DFT results

| formula | space group | system | theory | remark | result |
|---|---|---|---|---|---|
| ZrGe₃Si₂N₈ | C2 | +3% biaxial strain in the (001) plane | GGA-PBEsol | doubtful | directional harmonic mean hole mass ⟨1/mh*⟩⁻¹ 1.836 m_e; energy difference ΔE with respect to the unstrained lattice 20.90 meV per atom |
| vacancy-ordered double perovskite Cs₂SnCl₆ | - | - | PBEsol+D3(BJ) | doubtful | directional harmonic mean hole mass ⟨1/mh*⟩⁻¹ 1.681 m_e |
| ordered Hf₀.₅Zr₀.₅O₂ | R3̄m | at 6 GPa | GGA-PBEsol | - | directional harmonic mean hole mass ⟨1/mh*⟩⁻¹ 0.700 m_e |
| ZrGeSiO6 | P2 | - | r²SCAN | doubtful | directional harmonic mean hole mass ⟨1/mh*⟩⁻¹ 2.632 m_e |
| Pb2ZrTiO6 | R3m | +1% biaxial strain in the (0001) plane | r²SCAN | - | directional harmonic mean hole mass ⟨1/mh*⟩⁻¹ 0.680 m_e; energy difference ΔE with respect to the unstrained lattice 2.498 meV per atom; mean in-plane stress σ∥ (positive = tensile) 2.934 GPa |
| Cu₂GaInO₄ | P3̄m1 | - | r²SCAN | doubtful | directional harmonic mean hole mass ⟨1/mh*⟩⁻¹ 3.085 m_e |
| cubic LaAlO3 | Pm-3m | -0.8% biaxial strain in the (001) plane | r2SCAN+D4 | doubtful | directional harmonic mean hole mass ⟨1/mh*⟩⁻¹ 0.901 m_e |
| GaAlBAs₃ | C222₁ | - | WC | - | directional harmonic mean hole mass ⟨1/mh*⟩⁻¹ 0.183 m_e |